First-principles data

Crystal, Space group, Functional, RI (long-wavelength limit), Optical dielectric constant, Index of refraction n for 589 nm light, Zero-frequency electronic birefringence Δn(0), Birefringence at 589 nm, Energy at which direct absorption first reaches 1 per micrometre [eV]
rhombohedral Am1 Cs4 O6, R-3c, r2SCAN shifted to the HSE06 gap, 1.95, 3.81, 2.11, 0.014, 0.024, 2.70